{"compound": "Ba2SrTi3O9", "space_group": "P4mm", "method": "rigid-ion Morse (force field)", "remark": "doubtful", "volume [Å³/atom]": 12.6}
{"compound": "Sr2RuSnO6", "space_group": "I4/m", "system": "under uniaxial strain of +1.6% in the [001] direction", "method": "DFT-PBE", "volume [Å³/atom]": 13.3}